DFT results

Q: What does HSE give for HfAu₂ (I4/mmm)?
A: The density of states within about 0.2 eV of the Fermi level is 0.360 states/eV per atom and the mean Fermi velocity is 3.242 10⁵ m/s.

Task: estimate the HISS result for NiAu₃ (I4/mmm).
Answer: volume 15.7 Å³ per atom

Task: estimate the GGA-PBEsol result for MgLaYAl (F-43m).
Answer: theoretical band gap 0.00 eV

Task: estimate the GGA-PBEsol result for BaPdSn (P63/mmc) (on the lattice of BaCuSn).
Answer: mean distance to the nearest neighbour 2.920 Å and mean distance from the Pd site to its 3 nearest neighbours 2.580 Å